When TiV2Al4 (I4/mmm) is calculated with r2SCAN, the states at the Fermi level per eV per atom of its element (Ti 3d) is 0.91, the states at the Fermi level per eV per atom of its element (V 3d) is 0.66 and the states at the Fermi level per eV per atom of its element (Al 3p) is 0.064.